SiBrI₃ adsorbed on the silicon-terminated (021) face of the C49 polymorph of TiSi₂ (a axis shortest, b axis longest) | rev-vdW-DF2 (remark: some starts fell apart, so it may be short-lived) | Br–Si bond length in the adsorbate: 2.23 Å | Si–I bond length in the adsorbate: 2.47 Å